HSE06 gives the (0001) surface of CaIrO3 in R-3 (9.7 Å film) a net magnetization of 0.20 μB per atom.
r²SCAN predicts that nitrogen on the oxygen site (N_O) (site 2 of 7) in BaCdP₂O₇ in P1̄ (1 in 28) has a total magnetization of the cell of 1 μB and a largest local spin magnetic moment μ_spin of 0.538 μB.
Stillinger-Weber (force field) gives ordered CdS₀.₄Te₀.₆ in Imm2 a G_H of 25.63 GPa, a VRH Young's modulus of 65.41 GPa, an isotropic Poisson ratio (VRH) of 0.276, a speed of sound (longitudinal, polycrystalline) of 3.854 km s⁻¹, a shear sound speed (polycrystalline) of 2.144 km s⁻¹ and an elastic Debye temperature θ_D of 228.6 K.
r²SCAN+rVV10 predicts that the (110) surface plane of PbHfO₃ in C2/m (14.9 Å film) has an ionisation energy of 5.17 eV.
r²SCAN predicts that manganese on the copper site (Mn_Cu) (site 1 of 4) in Mg₃Cu₈In in Cm (1 in 24) has a substitutional energy of 0.17 eV.
Measurements on Fe0.5Ni0.5 (alloy, Fm-3m) find an ordered moment of 2.6 μB (for Fe, neutron diffraction and magnetometry). LDA gives L10 NiFe in P4/mmm an electronic density of states near the Fermi level (within about 0.4 eV) of 0.993 states/eV per atom, a spin polarization near E_F of -2.17 % and a largest local spin magnetic moment μ_spin of 2.300 μB.
r²SCAN predicts that the (110) surface of Co3Ga2Al in P4/mmm (4.0 Å film) has a work function φ of 4.56 eV.
rev-vdW-DF2 predicts that a nanosheet of Ge₂BiSb₃Te₈ in Pm (1 layer) has an E_form of -0.07 eV atom⁻¹.